[HSE06 hybrid DFT] orthorhombic Cs₂TlAs in Amm2: electron effective mass m* = 0.61 m_0
[r2SCAN meta-GGA] Sn4CSi3 in Amm2, -1% biaxial strain in the (001) plane: density of states within about 0.2 eV of the Fermi energy = 0.074 states/eV per atom, ΔE vs. the undeformed cell = 1.839 meV per atom, average in-plane stress (σxx + σyy)/2 (tensile > 0) = -1.185 GPa
[BEEF-vdW] wurtz-stannite Cu₂ZnGeSe₄: spectral reflectance at 589 nm = 29.49 %, refractive index n (λ = 589 nm) = 3.110, extinction coefficient at 589 nm = 0.866, refractive index n (λ = 193 nm) = 1.966, extinction coefficient at 193 nm = 2.122
[HSEsol] tetragonal BaRuPF in P4/nmm, +2% axial strain in the [100] direction: density of states within about 0.2 eV of the Fermi energy = 0.130 states/eV per atom
[r2SCAN meta-GGA] tetragonal Sr₄Li₃AgTe₄F₄ in I-42m, -1% axial strain in the [110] direction: computed energy band gap = 2.9 eV
[r2SCAN meta-GGA] Hf2Nb3AlN6 in Amm2: atomic volume = 11 A^3/atom
[r2SCAN+SOC] tetragonal YMnRh₂ in P4/mmm: total magnetic moment per atom = 1.2 μB/atom
[DFT-LDA] MgBeSi2As4 in I-4, -3% biaxial strain in the (001) plane: atomic volume = 20 A^3/atom
[LAK] hexagonal TiPtSi in P-62m: formation energy per atom = -1.0 eV atom⁻¹
[HISS] A15 Cr₃Rh: computed energy band gap = 0.0 eV [experimental value: band gap 0 eV (A15, a metal, no gap)]
[HISS] monoclinic MnFe₅CoGe in P2/m, under biaxial strain of +2% in the (100) plane: total magnetic moment per atom = 2.6 μB/atom
[PET-OMat-S (machine-learned potential)] CoNiPt2 in Pmm2: formation energy per atom = -0.1 eV atom⁻¹